Simulation summary

r2SCAN gives Mg7In6 (R-3m) a plasma frequency of 6.62 eV, a rms Fermi velocity of 9.71 ×10⁵ m/s, a resistivity times mean free path of 11.6 ×10⁻¹⁶ Ω m², a lowest plasma frequency of 6.45 eV, a highest plasma frequency of 6.97 eV and a resistivity times mean free path along best axis of 10.8 ×10⁻¹⁶ Ω m².

r2SCAN predicts that orthorhombic Ga2In5Sr (Immm) has a plasma frequency of 5.52 eV, a rms Fermi velocity of 9.70 ×10⁵ m/s, a resistivity times mean free path of 16.8 ×10⁻¹⁶ Ω m², a lowest plasma frequency of 3.81 eV, a highest plasma frequency of 6.89 eV and a resistivity times mean free path along best axis of 11.7 ×10⁻¹⁶ Ω m².

r2SCAN gives monoclinic Ir3Rh2S8 (C2/m) a plasma frequency of 1.58 eV, a rms Fermi velocity of 1.84 ×10⁵ m/s, a resistivity times mean free path of 39.3 ×10⁻¹⁶ Ω m², a lowest plasma frequency of 1.16 eV, a highest plasma frequency of 1.81 eV and a resistivity times mean free path along best axis of 30.2 ×10⁻¹⁶ Ω m².

r2SCAN predicts that monoclinic SY8Zn2 (C2/m) has a plasma frequency of 1.74 eV, a rms Fermi velocity of 2.56 ×10⁵ m/s, a resistivity times mean free path of 46.6 ×10⁻¹⁶ Ω m², a lowest plasma frequency of 0.65 eV, a highest plasma frequency of 2.77 eV and a resistivity times mean free path along best axis of 20.3 ×10⁻¹⁶ Ω m².

r2SCAN gives orthorhombic InRu6Ti5 (Immm) a plasma frequency of 3.45 eV, a rms Fermi velocity of 5.18 ×10⁵ m/s, a resistivity times mean free path of 23.0 ×10⁻¹⁶ Ω m², a lowest plasma frequency of 3.22 eV, a highest plasma frequency of 3.73 eV and a resistivity times mean free path along best axis of 20.0 ×10⁻¹⁶ Ω m².

r2SCAN gives Y2MgCBi (P4/mmm) a plasma frequency of 3.56 eV, a rms Fermi velocity of 5.66 ×10⁵ m/s, a resistivity times mean free path of 22.2 ×10⁻¹⁶ Ω m², a lowest plasma frequency of 3.41 eV, a highest plasma frequency of 3.84 eV and a resistivity times mean free path along best axis of 19.8 ×10⁻¹⁶ Ω m².

r2SCAN gives Sr2Ni3PdAs4 (P-4m2) a plasma frequency of 3.69 eV, a rms Fermi velocity of 3.92 ×10⁵ m/s, a resistivity times mean free path of 16.6 ×10⁻¹⁶ Ω m², a lowest plasma frequency of 2.78 eV, a highest plasma frequency of 4.07 eV and a resistivity times mean free path along best axis of 13.7 ×10⁻¹⁶ Ω m².

r2SCAN predicts that tetragonal In2MgPd2 (P4/mbm) has a plasma frequency of 5.25 eV, a rms Fermi velocity of 10.2 ×10⁵ m/s, a resistivity times mean free path of 18.9 ×10⁻¹⁶ Ω m², a lowest plasma frequency of 4.88 eV, a highest plasma frequency of 5.92 eV and a resistivity times mean free path along best axis of 14.2 ×10⁻¹⁶ Ω m².

r2SCAN predicts that tetragonal In6Sn2Sr (P4/mmm) has a plasma frequency of 5.14 eV, a rms Fermi velocity of 8.18 ×10⁵ m/s, a resistivity times mean free path of 16.5 ×10⁻¹⁶ Ω m², a lowest plasma frequency of 4.90 eV, a highest plasma frequency of 5.26 eV and a resistivity times mean free path along best axis of 16.2 ×10⁻¹⁶ Ω m².

r2SCAN predicts that orthorhombic AgAu4Cu5 (Pmmm) has a plasma frequency of 7.96 eV, a rms Fermi velocity of 11.2 ×10⁵ m/s, a resistivity times mean free path of 8.98 ×10⁻¹⁶ Ω m², a lowest plasma frequency of 7.82 eV, a highest plasma frequency of 8.04 eV and a resistivity times mean free path along best axis of 8.42 ×10⁻¹⁶ Ω m².

r2SCAN predicts that monoclinic AgSn3Sr2 (Cm) has a plasma frequency of 3.04 eV, a rms Fermi velocity of 4.64 ×10⁵ m/s, a resistivity times mean free path of 26.6 ×10⁻¹⁶ Ω m², a lowest plasma frequency of 1.98 eV, a highest plasma frequency of 3.69 eV and a resistivity times mean free path along best axis of 19.7 ×10⁻¹⁶ Ω m².

r2SCAN gives monoclinic IrRh3Sn4 (Pm) a plasma frequency of 5.32 eV, a rms Fermi velocity of 7.17 ×10⁵ m/s, a resistivity times mean free path of 13.2 ×10⁻¹⁶ Ω m², a lowest plasma frequency of 3.30 eV, a highest plasma frequency of 6.37 eV and a resistivity times mean free path along best axis of 9.41 ×10⁻¹⁶ Ω m².

r2SCAN gives Er2Rh3Ge (R-3m) a plasma frequency of 4.44 eV, a rms Fermi velocity of 5.01 ×10⁵ m/s, a resistivity times mean free path of 13.4 ×10⁻¹⁶ Ω m², a lowest plasma frequency of 3.47 eV, a highest plasma frequency of 5.92 eV and a resistivity times mean free path along best axis of 7.75 ×10⁻¹⁶ Ω m².

r2SCAN gives SrMgPd5P2 (P4/mmm) a plasma frequency of 3.37 eV, a rms Fermi velocity of 5.18 ×10⁵ m/s, a resistivity times mean free path of 24.9 ×10⁻¹⁶ Ω m², a lowest plasma frequency of 3.28 eV, a highest plasma frequency of 3.41 eV and a resistivity times mean free path along best axis of 23.5 ×10⁻¹⁶ Ω m².

r2SCAN predicts that rhombohedral AsP4S3Y8 (R-3m) has a plasma frequency of 4.58 eV, a rms Fermi velocity of 8.38 ×10⁵ m/s, a resistivity times mean free path of 19.9 ×10⁻¹⁶ Ω m², a lowest plasma frequency of 4.48 eV, a highest plasma frequency of 4.63 eV and a resistivity times mean free path along best axis of 19.6 ×10⁻¹⁶ Ω m².

r2SCAN predicts that orthorhombic Nb14PtSn (Cmmm) has a plasma frequency of 4.33 eV, a rms Fermi velocity of 3.79 ×10⁵ m/s, a resistivity times mean free path of 10.6 ×10⁻¹⁶ Ω m², a lowest plasma frequency of 3.49 eV, a highest plasma frequency of 5.43 eV and a resistivity times mean free path along best axis of 6.85 ×10⁻¹⁶ Ω m².

r2SCAN predicts that tetragonal Cu4KS3 (P4/mmm) has a plasma frequency of 2.19 eV, a rms Fermi velocity of 2.77 ×10⁵ m/s, a resistivity times mean free path of 29.5 ×10⁻¹⁶ Ω m², a lowest plasma frequency of 1.15 eV, a highest plasma frequency of 2.56 eV and a resistivity times mean free path along best axis of 21.7 ×10⁻¹⁶ Ω m².

r2SCAN gives CaPd2Zn2 (I4/mmm) a plasma frequency of 4.85 eV, a rms Fermi velocity of 6.43 ×10⁵ m/s, a resistivity times mean free path of 15.5 ×10⁻¹⁶ Ω m², a lowest plasma frequency of 4.62 eV, a highest plasma frequency of 5.29 eV and a resistivity times mean free path along best axis of 13.2 ×10⁻¹⁶ Ω m².

r2SCAN gives orthorhombic BiMg6Pd5 (Immm) a plasma frequency of 5.17 eV, a rms Fermi velocity of 7.61 ×10⁵ m/s, a resistivity times mean free path of 14.6 ×10⁻¹⁶ Ω m², a lowest plasma frequency of 4.83 eV, a highest plasma frequency of 5.47 eV and a resistivity times mean free path along best axis of 13.3 ×10⁻¹⁶ Ω m².

r2SCAN+rVV10 gives trigonal S2Se4Ta2Ti (P3m1) a plasma frequency of 1.64 eV, a rms Fermi velocity of 2.45 ×10⁵ m/s, a resistivity times mean free path of 49.1 ×10⁻¹⁶ Ω m², a lowest plasma frequency of 0.82 eV, a highest plasma frequency of 1.92 eV and a resistivity times mean free path along best axis of 36.4 ×10⁻¹⁶ Ω m².

r2SCAN+rVV10 predicts that tetragonal Ag2Br7Rb2Tl (I4/mmm) has a plasma frequency of 2.42 eV, a rms Fermi velocity of 6.36 ×10⁵ m/s, a resistivity times mean free path of 54.0 ×10⁻¹⁶ Ω m², a lowest plasma frequency of 0.29 eV, a highest plasma frequency of 2.95 eV and a resistivity times mean free path along best axis of 36.2 ×10⁻¹⁶ Ω m².

r2SCAN gives tetragonal CoCuSn4 (P4/mmm) a plasma frequency of 4.09 eV, a rms Fermi velocity of 6.65 ×10⁵ m/s, a resistivity times mean free path of 21.1 ×10⁻¹⁶ Ω m², a lowest plasma frequency of 4.06 eV, a highest plasma frequency of 4.15 eV and a resistivity times mean free path along best axis of 20.7 ×10⁻¹⁶ Ω m².

r2SCAN gives orthorhombic AgAlSrZn2 (Imm2) a plasma frequency of 5.76 eV, a rms Fermi velocity of 7.43 ×10⁵ m/s, a resistivity times mean free path of 11.8 ×10⁻¹⁶ Ω m², a lowest plasma frequency of 5.10 eV, a highest plasma frequency of 6.16 eV and a resistivity times mean free path along best axis of 10.3 ×10⁻¹⁶ Ω m².

r2SCAN gives CoPd12Cu3 (P4/mmm) a plasma frequency of 5.55 eV, a rms Fermi velocity of 4.06 ×10⁵ m/s, a resistivity times mean free path of 8.22 ×10⁻¹⁶ Ω m², a lowest plasma frequency of 5.11 eV, a highest plasma frequency of 5.77 eV and a resistivity times mean free path along best axis of 7.65 ×10⁻¹⁶ Ω m².